DFT results

Q: What does r²SCAN give for the MgCd(110) surface in Pmma, No. 51 (t_film = 4.1 Å)?
A: The density of electronic states g(E) within roughly 0.2 eV on either side of the Fermi level is 0.471 states/eV per atom.

Q: What does HSE06@PBE give for the Mg2AsI(11-20) surface in R3m, No. 160 (t_film = 6.7 Å)?
A: The computed energy band gap is 2.04 eV.

Q: What does PBE give for a neutral P vacancy defect (next to 1 Cu and 3 Si) in CuSi2P3 in P3m1, No. 156 (24-site supercell)?
A: The avg. 1NN radial relaxation around the defect (+ outward, − inward) is -0.188 Å and the maximum host-atom displacement is 0.399 Å.

Q: What does WC give for ScBiAlGaO6 in R3, No. 146?
A: The effective mass of electrons is 0.65 m0.

Q: What does PBE give for a Co-for-Cu substitution in CuAg3Cl4 in P-43m, No. 215 (1 in every 4 substituted)?
A: The substitution energy is 1.21 eV.

Task: estimate the r²SCAN result for the neutral Cl self-interstitial in tetragonal CsAuCl3 perovskite in I4/mmm, No. 139 (30-site supercell).
Answer: computed E_LUMO − E_HOMO 0.000 eV

Q: What does PBE+D3(BJ) give for V substituting for Sn in SnPtS3Se in Pm (1 in 4)?
A: The net spin magnetization integrated over the cell is 1.074 μB and the largest atomic spin magnetic moment is 1.282 μB.

Q: What does AM05 give for the (11-20) surface of NbMoN2 in P-6m2 (5.9 Å film)?
A: The vacuum work function is 3.70 eV.

Q: What does SCAN give for a Nb-for-Hf substitution in HfMoN2 in P-6m2, No. 187 (1 in every 9 substituted)?
A: The density of electronic states g(E) within roughly 0.4 eV on either side of the Fermi level is 0.272 states/eV per atom.

Q: What does PW91 give for SnPb2CGe2 in P3m1, No. 156?
A: The density of electronic states g(E) within roughly 0.4 eV on either side of the Fermi level is 0.234 states/eV per atom.

Task: estimate the Stillinger-Weber (force field) result for HgZnSeTe in R3m (remark: without LO-TO splitting).
Answer: ω_max(Γ) 306 cm-1

Q: What does PBEsol give for HfTaSi2 in R-3m, No. 166?
A: The a-axis length is 3.663 Å and the c-axis lattice parameter is 18.11 Å.